formula & symmetry & theory & result & lab value \\
\hline
monoclinic elemental silicon & P2/m & HSE06 & calculated band gap 1.0 eV & Si (phase not stated): band gap = 1.1 eV (indirect, bulk) \\
orthorhombic K$_{2}$MgAu$_{9}$ & Pmna & r2SCAN & density ρ 12.07 g cm⁻³; formation energy ΔE$_{cp}$ relative to the most competing phases 18 meV per atom; cohesive energy per atom 3.16 eV per atom; density of states at the Fermi level 0.20 per eV per atom & - \\